Within RPBE//r²SCAN+rVV10, the reaction AlH3* → Al vacancy + AlH3(g) at a top Al atom (originally bonded to 5 F) on 5-fold site of α-AlF3(01-12) (surface unit cell of 1.92 nm²) (remark: not checked against measurements) is found to have a desorption energy of the etch product of 2.46 eV.